Simulation summary

According to r2SCAN+rVV10, Cd$_{2}$Rb$_{2}$Si$_{2}$O$_{7}$(10$\bar{1}$1) surface [P$\bar{3}$1m] has a surface formation energy of 0.9 J/m².
According to DFT (r2SCAN), Chevrel-phase Mo$_{3}$Te$_{4}$(10$\bar{1}$1) surface has a surface formation energy of 0.3 J/m².
According to DFT (r2SCAN), CdPtCa(100) surface [Pnma] has a surface formation energy of 1.0 J/m².
According to DFT (r2SCAN), Co$_{5}$Ti$_{4}$Mg(105) surface [P4/mmm] has a surface formation energy of 2.2 J/m².
According to DFT (r2SCAN), ULi$_{2}$Cl$_{6}$(20$\bar{2}$1) surface [P$\bar{3}$1m] has a surface formation energy of 0.2 J/m².
At the DFT (r2SCAN) level, AlFe$_{3}$Si$_{2}$(20$\bar{2}$1) surface [P6/mmm] shows a surface formation energy of 2.0 J/m².
At the r2SCAN+rVV10 level, the (0001) surface of CsLaTe2 [R-3m] shows a surface formation energy of 0.4 J/m².
According to r2SCAN+rVV10, the (100) surface of Ta8W [I4/mmm] has a surface formation energy of 3.0 J/m².